DFT results

SCAN0 predicts that rhombohedral MgHg2ZnSe4 (R3m) (at the lattice parameters of MgHg2ZnS4) has a computed lowest direct bandgap of 2.116 eV.
HSE06+D3 predicts that ε-TeI4 (biaxially strained by +2.4% in the (001) plane) (remark: doubtful: the step to a band edge, which was taken from another method's bands, may not hold here) has a computed lowest direct bandgap of 2.629 eV.
PBE0 predicts that tetragonal CsKNa2Mg4Bi4 (I4mm) has a computed lowest direct bandgap of 1.255 eV.
DFT (LDA) gives rhombohedral YInF6 (R-3) (remark: doubtful: it relaxed to a cell whose proportions differ from the given one's by over 8%) a computed lowest direct bandgap of 5.556 eV.
HSE06+D3 gives C6N4 (P21/c) a computed lowest direct bandgap of 3.290 eV.
HLE17 gives rhombohedral Sn3PtS7Te (R3m) a computed lowest direct bandgap of 0.810 eV.
WC predicts that tetragonal Li2CuCl3 (I4/mmm) has a computed lowest direct bandgap of 2.109 eV.
DFT-r2SCAN predicts that rhombohedral ordered PbS0.5Te0.5 (R3m) (biaxially strained by +1% in the (0001) plane) has a computed lowest direct bandgap of 0.874 eV.
sX-LDA predicts that monoclinic Al2Ge2O7 (C2/c) has a computed lowest direct bandgap of 5.366 eV.
DFT-HSE06 predicts that hexagonal Al5C3N (P63mc) has a computed lowest direct bandgap of 2.484 eV.
DFT-HSE06 predicts that rhombohedral AlLuO3 (R-3c) has a computed lowest direct bandgap of 5.171 eV.
DFT-r2SCAN predicts that HfGeN2O (Cc) (-1.5% biaxial strain in the (001) plane) has a computed lowest direct bandgap of 3.934 eV.
DFT-HSE06 predicts that Ba2AlGaSn2H2 (P3m1) (+2.25% uniaxial strain along [0001], other dimensions held) has a computed lowest direct bandgap of 0.986 eV.
HSE06+D3(BJ) gives triclinic C18H10Se4 (P-1) a computed lowest direct bandgap of 1.294 eV and a harmonic mean of the directional hole effective masses of 0.619 m_e.
GW (G₀W₀@HSE06) predicts that Ag3GeF7 (R3m) has a computed lowest direct bandgap of 4.079 eV.
DFT-r2SCAN gives hexagonal RbLa2TlSe4 (P-6m2) a computed lowest direct bandgap of 2.838 eV.